Calculated properties

C20H14F4I2N4O2 (P-1, #2) by r²SCAN + spin-orbit coupling → valence-band spin splitting 0.00 meV, valence-band spin-splitting strength α_v 0.00 eV Å, SOC-induced conduction-band spin splitting 0.00 meV, linear spin-splitting coefficient of the conduction band 0.00 eV Å
Hg3USe2Cl6 (C2/m, #12) by r²SCAN+rVV10 → V_zz(Se) -23.2 ×10²¹ V/m², EFG asymmetry parameter η at the Se site 0.56
Y4Mg3Fe2 (P2/m, #10) by r2SCAN meta-GGA → on-site magnetic moment m_Fe 2.25 Bohr magnetons
NiPt (R-3m, #166) by r2SCAN meta-GGA → minimum nickel–platinum bond distance d_min 2.63 Å